First-principles data

[r²SCAN+rVV10] monoclinic SnPbSSe (space group #10), -1% uniaxial deformation along [100]: strain energy = 0.381 meV atom⁻¹, uniaxial normal stress (compression negative) = -0.473 GPa